Computed values

Task: estimate the r2SCAN+rVV10 result for NaMgF₃(010) on ZnSiAs₂(100).
Answer: ideal work of separation 0.25 J/m2, minimum distance across the interface d_min 2.80 angstrom and potential step due to the interface dipole 0.56 eV

Q: What does r2SCAN+rVV10 give for GdTaO₄(001) on AlAs(110)?
A: The ideal work of separation is 1.21 J/m2, the minimum distance across the interface d_min is 1.81 angstrom and the potential step due to the interface dipole is -0.83 eV.

Q: What does r2SCAN+rVV10 give for Sn(100)/W₂B(101) (CuAl2 structure)?
A: The ideal work of separation is 2.91 J/m2, the W_ad (capped at 2γ_metal) is 1.19 J/m2, the wetting angle θ is 0 ° and the vertical distance across the interface is 1.92 angstrom.

Task: estimate the r2SCAN+rVV10 result for Au(001)/Ta₂O₅(110) (B-type pentoxide structure) (remark: this method failed a lab check: a work of adhesion's change between two substrates).
Answer: ideal work of separation 0.77 J/m2, W_ad (capped at 2γ_metal) 0.77 J/m2 and wetting angle θ 117 °